Calculated properties

Calculations on an O atom (bonded to 2 In and 1 Zn; 3.60 Å from the defect) at interstitial H (charge +1; as a hydroxyl; nearest metals In at 2.8 Å, In at 2.8 Å, Ga at 2.8 Å, In at 2.9 Å and Ga at 2.9 Å) in amorphous InGaZnO4 of low density (4.75 g/cm³) with LAK on r2SCAN geometries (remark: such values missed their lab check; a learned potential made the glass) yield a nuclear quadrupole coupling constant C_Q of ¹⁷O of 4.68 MHz.